crystal, symmetry, system, method, result
orthorhombic VReB₂, Amm2, -, DFT-LDA, DOS near EF (about ±0.2 eV) 0.509 states/eV per atom; Fermi velocity averaged over the Fermi surface 4.698 10⁵ m/s
monoclinic ZnCd₃Se₃Te, Cm, -1.5% strain applied along the [100] axis, HSE06 hybrid DFT, d_max from Te to its first coordination shell 2.800 Å; mean transverse normal strain 0.506 %